{"formula": "tetragonal Be₃CoS₄", "sg": "I4̄2m", "xc": "r2SCAN", "modulus of rigidity [GPa]": 57, "elastic modulus (E) [GPa]": 141}
{"formula": "triclinic KBa₂CaHf₃TaO₁₂", "sg": "P1", "case": "temperature: 300", "xc": "r2SCAN", "LTC in the direction of easiest heat flow at 300 K from the phonon Boltzmann equation at the r2SCAN level [W/(m K)]": 2.03, "directionally averaged lattice thermal conductivity κl at 300 K for a monoisotopic composition (Peierls–Boltzmann equation, r2SCAN) [W/(m K)]": 1.91, "Γ_4ph/Γ_total of heat-carrying phonons at 300 K (r2SCAN, BTE) [%]": 22.9, "r2SCAN BTE mean free path Λ50 at 50% thermal conductivity accumulation at 300 K [nm]": 1.5, "a-axis lattice thermal conductivity at 300 K (r2SCAN, phonon BTE) [W/(m K)]": 1.77, "r2SCAN lattice thermal conductivity κL in the b direction at 300 K from the phonon Boltzmann equation [W/(m K)]": 1.95}
{"formula": "monoclinic Zn₉Ga₄Te₁₁(010) slab", "sg": "Pm", "xc": "r²SCAN+rVV10", "surface energy γ [J m⁻²]": 0.45}
{"formula": "monoclinic Sc₂S₃(201̄) slab", "sg": "C2/m", "xc": "r2SCAN", "surface energy γ [J m⁻²]": 0.37}
{"formula": "post-spinel MgMn₂O₄", "sg": "Pbcm", "xc": "r²SCAN+U", "mass density [g/cm^3]": 4.79, "formation energy with respect to competing phases [meV atom⁻¹]": 47}
{"formula": "KZr2Ni2Bi2Sb", "sg": "P3m1", "xc": "r2SCAN", "net magnetic moment μ [μB per atom]": 0.00}
{"formula": "monoclinic BiNbO₄", "sg": "P2/c", "xc": "r2SCAN", "net magnetic moment μ [μB per atom]": 0.00}
{"formula": "monoclinic Ac₂ThSc₃Bi₄Sb₂", "sg": "C2/m", "xc": "r2SCAN", "formation enthalpy [eV/atom]": -1.03}
{"formula": "hexagonal CaCuZn₄", "sg": "P6̄m2", "xc": "PBEsol", "mass density [g/cm^3]": 6.23, "formation energy with respect to competing phases [meV atom⁻¹]": 1, "D(EF) [per eV per atom]": 0.50}
{"formula": "rhombohedral AgUS₃", "sg": "R3̄", "xc": "r2SCAN", "net magnetic moment μ [μB per atom]": 0.00}
{"formula": "BaNiO3", "sg": "Pnma", "case": "temperature: 300", "xc": "r2SCAN", "LTC in the direction of easiest heat flow at 300 K from the phonon Boltzmann equation at the r2SCAN level [W/(m K)]": 40.28, "directionally averaged lattice thermal conductivity κl at 300 K for a monoisotopic composition (Peierls–Boltzmann equation, r2SCAN) [W/(m K)]": 16.96, "Γ_4ph/Γ_total of heat-carrying phonons at 300 K (r2SCAN, BTE) [%]": 10.7, "r2SCAN BTE mean free path Λ50 at 50% thermal conductivity accumulation at 300 K [nm]": 20.3, "a-axis lattice thermal conductivity at 300 K (r2SCAN, phonon BTE) [W/(m K)]": 40.28, "r2SCAN lattice thermal conductivity κL in the b direction at 300 K from the phonon Boltzmann equation [W/(m K)]": 3.22}
{"formula": "monoclinic Cs₃Sc(BO₃)₂(100) slab", "sg": "P2₁", "xc": "r2SCAN", "surface energy γ [J m⁻²]": 0.32}